Computed values

[TASK on r2SCAN geometries] GaP:Mg (F-43m, N_Mg = 7.7×10²⁰ cm⁻³, 3.12% of Ga sites), periodic neutral impurities, r2SCAN lattice of the undoped host, spin-orbit coupling neglected (remark: not checked against measurements): hole–dopant coupling strength (RMS matrix element × cell volume, Δk = 0.58 Å⁻¹, 0.27 eV from the VBM) = 47 eV Å³
[rev-vdW-DF2] Br loss from SiBrCl2* to give SiCl2* and Br* on the Si-terminated (210) facet of HfSi (axis convention b < c < a) (remark: not checked against measurements): reaction energy at infinite separation of the adsorbed species = -0.30 eV
[ωB97M-V/SMD//B3LYP-D4 with 12 explicit outer waters] aqueous [TaO(C7H4O3)(OH)2(H2O)]⁻ ion, octahedral, singlet, ligand bound by 1 carboxyl O and 1 phenolic O; ligand, in any protonation state: salicylate: total charge on the outer waters from IAO population analysis = -0.09 e
[r2SCAN+rVV10] single Ni atom adsorbed on Pt(111) at a biaxial strain of −3% (remark: this method missed its lab check on metal adatoms; the program warned about an electronic state): E_ads (vs. isolated atom, negative = bound) = -4.114 eV
[transition-state theory with Eckart tunneling on r2SCAN-D4//ωB97X-D3(BJ)] the gas-phase ligand exchange Ir(acac)(CO)2 + GeH4 → IrH(CO)2 + GeH3OC(CH3)(CHC(CH3)(O)), acac: acetylacetonate (remark: not checked against measurements): log10 k_HPL at 100 °C (k in cm³/molecule/s) = -36.5, log10 k_HPL at 200 °C (k in cm³/molecule/s) = -30.0, log10 k_HPL at 300 °C (k in cm³/molecule/s) = -26.2, log10 k_HPL at 400 °C (k in cm³/molecule/s) = -24.1
[G0W0@ωB97X-D3(BJ)//ωB97X-D3(BJ)] gaseous C6F12O, name: perfluoro(2-methyl-3-pentanone) (remark: not checked against measurements): ionisation energy of occupied level 25, counted from the highest, degenerate levels grouped = 39.8 eV, ionisation energy of occupied level 27, counted from the highest, degenerate levels grouped = 40.7 eV
[r2SCAN] a-Ga-Zn-O (cation ratio Ga:Zn = 2:1), H atom (neighbours Ga at 1.57 Å (which has 3 O), Ga at 1.91 Å (4 O), Zn at 2.24 Å (3 O); nearest O at 2.47 and 2.57 Å; H at 2.18 Å) at an O vacancy holding two H (charge 0; as two H on metals; the missing O was bonded to 2 Ga and 1 Zn; nearest metals Ga at 1.7 Å, Zn at 1.8 Å, Ga at 2.1 Å, Ga at 3.0 Å and Ga at 3.3 Å) (remark: such values missed their lab check, which had only other elements; a learned potential made the glass): C_Q (e²qQ/h) of ²H = 0.088 MHz, electric field gradient asymmetry parameter = 0.04
[transition-state theory on HSE06-D3(BJ)//r2SCAN+rVV10] Si(111), with one H on each top Si atom, etch step I2(g) → I (on a further Si) + I (on a further Si), with the surface's Si-Si parted, and Si-H formed (the first reaction of I2 near the Si-Si back bond of (*Si)3SiI), 1.15 nm² cell (remark: r2SCAN+rVV10 missed its lab check on barriers; another bond may react more easily): log₁₀ of the barrier-crossing rate (s⁻¹ per free site) from the gas phase at 25 °C and 1 Torr = -8.6, log₁₀ of the barrier-crossing rate (s⁻¹ per free site) from the gas phase at 250 °C and 1 Torr = -3.9, log₁₀ of the barrier-crossing rate (s⁻¹ per free site) from the gas phase at 600 °C and 1 Torr = -1.2, log₁₀[k(25 °C)/s⁻¹] for reaction from the adsorbed complex = -5.5, log₁₀[k(250 °C)/s⁻¹] for reaction from the adsorbed complex = 2.4, log₁₀[k(600 °C)/s⁻¹] for reaction from the adsorbed complex = 6.6
[harmonic transition-state theory on r2SCAN+rVV10//rev-vdW-DF2] the reaction Mo(C6H6)2* + O* → Mo(C6H6)* + cyclo[CH(O)CHCHCHCHCH]* on Mo(110) precovered with 4.6 O per nm², 1.75 nm² cell (remark: the same calculation in rev-vdW-DF2 missed its lab check on clean surfaces' barriers; the path may rise further; only an estimate, as no saddle converged; may be too fast, as any rise to the separated fragments isn't counted): log10 of the forward rate constant in site⁻¹ s⁻¹ at 200 °C and unit coverages = 0.1, log10 of the forward rate constant in site⁻¹ s⁻¹ at 300 °C and unit coverages = 2.1, log10 of the forward rate constant in site⁻¹ s⁻¹ at 400 °C and unit coverages = 3.6
[harmonic transition-state theory on r2SCAN+rVV10//rev-vdW-DF2] the reaction Rh(acac)(CO)2* → Rh(CH3C(O)CHC(CH2)O)(CO)2* + H* on Rh(211) precovered with 11.2 B per nm², 1.78 nm² cell, acac: acetylacetonate (remark: the same calculation in rev-vdW-DF2 missed its lab check on clean surfaces' barriers; the slab's lower magnetic state isn't used; may be too fast, as any rise to the separated fragments isn't counted): common logarithm of the reaction probability per molecule striking the surface from the gas at 300 °C = 0.0
[rev-vdW-DF2] clean Ir(111), ordered monolayer of the thiol C11H22S (R-SH → RS* + ½ H2, R = undec-10-enyl), areal density 4.49 nm⁻², 2-molecule supercell (remark: this kind of calculation missed its lab check): monolayer thickness (top atom of the uncoated surface to top atom of the molecules, excluding H) = 12.9 Å
[one-shot HSE06 on r2SCAN+rVV10 orbitals and geometries] unsupported (100) nanosheet comprising 8 cationic layers of t-Hf0.5Zr0.5O2 (P42/nmc), Miller indices referred to a 3.6 × 3.6 × 5.2 Å cell, alternating Hf and Zr planes, 1 O each replaced by 2 Cl per surface per 37 Å² cell (remark: not checked against measurements; the k-mesh can miss a band edge): ionization energy averaged over both surfaces = 8.90 eV, depth of the conduction band minimum below the vacuum level, averaged over both faces = 3.85 eV, computed band gap (counting any surface states) = 5.05 eV
[ωB97M-V//ωB97X-D3(BJ)] the gas-phase ligand exchange SiBr4 + BCl3 → SiBr3Cl + BBrCl2 (remark: not checked against measurements): ΔH‡(298 K) relative to separated reactants on the singlet surface = 139.1 kJ/mol
[ωB97M-V//r2SCAN+rVV10] GaMe3 adsorbed on InP(100)-(2×2), ending in P dimers with one H each, coverage 0.72 per nm², intact (remark: not checked against measurements; at best metastable, as a reacted form is lower in r2SCAN+rVV10): adsorption energy (negative if bound) = -0.96 eV
[rev-vdW-DF2 with HSE06 band edges] ordered Mg0.5Zn0.5O (space group Pmc2_1, No. 26), Cd on the Mg site (Cd_Mg), ordered alloy, chemical potentials referenced to the elemental phases (remark: not checked against measurements): midgap formation energy = 3.71 eV, most stable charge state with the Fermi level at midgap = 0.00 e
[HSE06-D3(BJ)//r2SCAN+rVV10] hydroxylated hexagonal-phase La2O3 (0001) (OH coverage = 10.0 nm⁻²), reaction O-Zr(NMe2)3* + H2O → O-Zr(NMe2)2(OH)* + HNMe2 (co-reactant's ligand exchange; following O-H* + Zr(NMe2)4 → O-Zr(NMe2)3* + HNMe2; the grafted Zr is bonded to one O and two OH of the surface), lateral cell area of 1.20 nm² (remark: not checked against measurements): adsorption energy prior to reaction, negative for binding = -0.89 eV, reaction energy with both reactants and products at infinite separation = -0.62 eV, reaction energy from separated reactants to adsorbed products, before desorption = -0.72 eV, product desorption energy = 0.10 eV
[r2SCAN+rVV10] α-cristobalite SiO2(101) surface with 4.9 single silanol groups per nm², band of the antisymmetric C-H stretch of CH3 bonded to C (6 modes per cell) at the reacting site after the step O-HfCl3* + tBuOH → O-HfCl2(OtBu)* + HCl (earlier: HfCl4 binds at O-H and loses Cl as HCl), A_cell = 1.6 nm² (remark: such values missed their lab check in r2SCAN+rVV10; the product may have lower forms): intensity-weighted average harmonic wavenumber = 3100 cm⁻¹, band position with Morse anharmonic correction = 2973 cm⁻¹, harmonic wavenumber ν̃ of the deuterated analogue (D instead of H) = 2296 cm⁻¹
[r2SCAN] HfN (space group Fm-3m, No. 225), I interstitial (I_i), minimum-energy configuration, I_N plus kicked-out N, I coordination 6 Hf + 12 N, off-lattice host N (remark: rough, from a coarse k-mesh): relaxation volume = 37.9 Å^3
[harmonic transition-state theory on r2SCAN+rVV10//rev-vdW-DF2] the reaction CH3CH2I* → C2H5* + I* on Ru(0001) precovered with 1.3 dmpd per nm², 1.59 nm² cell, dmpd: 2,4-dimethylpentadienyl (remark: the same calculation in rev-vdW-DF2 missed its lab check on clean surfaces' barriers; further bonds break past the saddle): lg(k_fwd/s⁻¹) at 200 °C = 11.5, lg(k_fwd/s⁻¹) at 300 °C = 11.7, lg(k_fwd/s⁻¹) at 400 °C = 11.9, log10 of the site-normalized backward rate constant in s⁻¹ at unit coverages, 300 °C = -3.3
[HSE06-D3(BJ)//r2SCAN+rVV10] bulk ZnF2 (space group P42/mnm), etch reaction ZnF2(s) + PEt3(g) → ZnF2(PEt3)(g) (remark: only r2SCAN+rVV10 has a lab check's verdict): overall reaction energy, normalized per atom removed = 1.35 eV
[r2SCAN+rVV10//rev-vdW-DF2] the reaction I2* → 2 I* on Al-terminated Ni2Al3(10-11) (remark: the same calculation in rev-vdW-DF2 missed its lab check; no saddle, as the path falls straight to the products; a reactant or product has no intact minimum): apparent activation energy along the proposed path, relative to the reactant in the gas phase = -1.82 eV
[transition-state theory on r2SCAN+rVV10] AlN(10-10), with one NH2 on each top Al and one H on each top N, reaction N-AlMe(OiPr)* + NH2 → N-Al(NH2)(OiPr)* + Me (ligand's substitution by a radical; following N-H* + AlMe2(OiPr) → N-AlMe(OiPr)* + CH4; the grafted Al is bonded to one N and one NH2 of the surface), 0.93 nm² cell (remark: not checked against measurements): lg(k/s⁻¹), adsorbed state → TS, at 300 °C = 1.5, lg(k/s⁻¹), adsorbed state → TS, at 400 °C = 3.1
[CCSD(T)//ωB97X-D3(BJ)] gas-phase dissociative electron attachment e⁻ + SnMe3(NMe2) → SnMe2(NMe2)⁻ + CH3 (remark: not checked against measurements): thermodynamic energy threshold E_thr at 0 K = 1.08 eV
[DD-RSH-CAM] ordered In0.25Al0.75P (space group P-43m, No. 215), Ir on the Al site (Ir_Al), ordered alloy: PL band width W(300 K) for electron capture by the +1 state = 0.23 eV
[HSE06] rutile GeO2 (space group P4_2/mnm, No. 136), vanadium on the Ge site, charge 0, spin 1/2, about D2h symmetry, nucleus: Ge with 6 O at 1.88 to 1.91 Å, 3.43 Å from the atom with the most spin, mean of 4 alike (remark: the isotropic part lacks core polarization): smallest-magnitude principal value of the ⁷³Ge hyperfine tensor = -4.80 MHz, ⁷³Ge principal hyperfine coupling constant of intermediate magnitude = -4.83 MHz, ⁷³Ge A-tensor eigenvalue of largest magnitude = -5.57 MHz
[LAK on r2SCAN geometries] a-In-Zn-O (cation ratio In:Zn = 1:3), O atom (bonded to 1 In and 3 Zn; 3.30 Å from the defect) at interstitial H (charge -1; as a hydroxyl; nearest metals In at 2.6 Å, Zn at 2.7 Å, In at 2.7 Å, Zn at 2.9 Å and Zn at 2.9 Å) (remark: such values missed their lab check; a learned potential made the glass; it may ionize in a larger cell; metals trap two of the electrons, and in HSE06 such forms are almost never as stable as charge +1; includes a lasting rearrangement of the glass): ¹⁷O NMR quadrupolar coupling parameter C_Q = 3.28 MHz
[HSE06] wurtzite GaN, Ru on the Ga site (Ru_Ga), charge +2, spin 1/2, about Cs symmetry, nucleus: Ga with 4 N at 1.92 to 2.03 Å, 3.2 Å from the atom with the most spin, mean of 2 alike (remark: the isotropic part lacks core polarization): ⁶⁹Ga principal hyperfine coupling constant (smallest in magnitude) = 4.80 MHz, ⁶⁹Ga principal hyperfine coupling constant (second largest in magnitude) = 4.93 MHz, largest-magnitude principal value of the ⁶⁹Ga hyperfine tensor = 10.7 MHz
[HISS + one-dimensional multiphonon theory with HSE06 coupling] rutile O2Sn (space group P4_2/mnm, No. 136), Ag on the Sn site (Ag_Sn), net magnetization 0 μB (q = +1), 1 μB (q = 0) (remark: a lower electronic state was found; other routes probably dominate; such values missed their lab check badly, and real capture can be far faster): hole capture cross section by direct multiphonon emission at 300 K for the defect in charge state 0 = 4.8e-19 cm²
[RPBE ΔSCF on r2SCAN+rVV10 geometries] clean W(110), C atom (in C8H21N2Si; bonded to 2 H, N and C; C-N 1.49 Å, C-C 1.51 Å) of reacted SiH2(NEt2)2 (split into C8H21N2Si (on W) and H (on W)), surface concentration Γ = 0.67 nm⁻² (remark: its lab check passed, but had no case like this; other products may be lower): EB(C 1s) (EF = 0, calibrated to one experimental line) = 285.89 eV
[HSE06 ΔSCF on r2SCAN+rVV10 geometries] bare amorphous Al2O3, C atom (in C2H5; bonded to 2 H and C, and to Al of the surface) of reacted ZnEt2 (split into C2H5Zn (on O) and C2H5 (on Al)), coverage 0.90 per nm² (remark: not checked against measurements; one small patch, and a learned potential made the glass; other products may be lower): core-level C 1s binding-energy shift relative to C bonded to 2 H, C and Zn in gaseous ZnEt2 = -0.44 eV
[PBEsol on HSE06 geometries] monoclinic HfO2, Ta–Zr complex (Ta_Hf–Zr_Hf), charge 0, spin 1/2, about C1 symmetry, nucleus: Hf with 7 O at 2.04 to 2.25 Å, 3.44 Å from the atom with the most spin (remark: hardly checked against measurements for such a metal; the isotropic part lacks core polarization): isotropic hyperfine coupling constant of ¹⁷⁷Hf = 11.1 MHz, ¹⁷⁷Hf anisotropic hyperfine parameter b (A∥ = a + 2b) = 0.54 MHz
[PBEsol on r2SCAN geometries] CMo2 (space group Pbcn, No. 60), vanadium diffusing by the vacancy mechanism, Mo-site substitution plus Mo vacancy, a < c < b cell convention (remark: not checked against measurements; a structure wasn't relaxed in its final electronic state; activation energies built on it missed their lab check): diffusion barrier along [001] = 2.66 eV, upper bound on Em for in-plane migration in (010) = 2.68 eV, upper bound on the 3D migration barrier = 2.78 eV, maximum saddle-point energy of the dopant-moving jumps, with the lowest dopant–vacancy pair as zero = 2.49 eV